Computed values

PBEsol molecular dynamics predicts that one impact of a neutral 5 eV H atom on β-phase Si₃N₄(0001), clean and reconstructed (perpendicular incidence, aimed at a spot 0.1 Å from the uppermost Si, trajectory missing an Si 0.6 Å below the top by 0.10 Å and an N at the top by 1.66 Å, substrate temperature 0 K) (remark: not checked against measurements; one trajectory, not a mean) has a final translational energy E_f of scattered H of 4.49 eV and a fraction of incident energy retained by the reflected H of 89.7 %.